Computed values

- ZnIn₂₂SnO₃₂ (zinc indium tin oxide) (#160): r²SCAN+rVV10 V/N 14 Å³/atom
- Fr2GeO3 (Cmce): GGA-PBEsol V/N 23 Å³/atom
- BaSr₅Zn₆(CN₂)₁₂ (#21): HSEsol V/N 13 Å³/atom
- K₂CdGeTeSeS₂ (#8): r²SCANh V/N 28 Å³/atom